Computed values

With HSE, we obtain for orthorhombic Mn$_{2}$FeAl$_{5}$ (space group Amm2) (remark: doubtful: it includes the strain energy of another functional's geometry) a formation energy of -0.05 eV per atom.
With r²SCAN, we obtain for monoclinic Al$_{2}$Ga$_{3}$N$_{3}$As$_{2}$ (space group C2) (+1.5% isotropic strain within the (001) plane) a calculated smallest direct gap of 1.443 eV.